Within r2SCAN, ordered AgIn₀.₅Ga₀.₅O₂ [Pmma] is found to have a density of 7.227 g/cm³, a mean nearest-neighbour (NN) spacing of 2.045 Å, an a-axis length of 12.51 Å, a lattice parameter b of 3.129 Å, a lattice parameter c of 5.450 Å and an average Ag-site bond length (2 nearest neighbors) of 2.092 Å.
Within HSE06, RuPt₂AgAl₂ [P-4m2] (remark: without LO-TO splitting) is found to have a top zone-centre optical mode of 327 1/cm.
Within PET-OMat-S (machine-learned potential), TlCu₃SeS [C2/m] is found to have a G_Hill of 11.37 GPa, an E_VRH of 30.07 GPa, a Γ-point frequency of the computational cell's topmost phonon branch of 310.4 1/cm, a Hill-averaged Poisson ratio of 0.322, a longitudinal sound velocity vl (polycrystalline) of 2.446 km s⁻¹ and a transverse elastic wave velocity in the polycrystal of 1.253 km s⁻¹.
SrLiSb [P-6m2] was studied in optB88-vdW, where its incompressibility equals 33 GPa.
LiLa₂AuO₂Se₂ [P-4m2] (+1.6% biaxial strain in the (001) plane) was studied in LDA, where its mean atomic volume equals 18 A^3/atom.
Within PBEsol, Y₃HfAl₈ [P3m1] (on the lattice of Sc3HfAl8) is found to have a theoretical band-gap energy of 0.0 eV.
WSiO4 [I41md] was studied in HSE12s, where its theoretical lowest direct band-gap energy E_dir equals 2.167 eV.
Within LDA, AlP [P4₂/mnm] (-1.5% biaxial strain in the (100) plane) is found to have a mean atomic volume of 21 A^3/atom.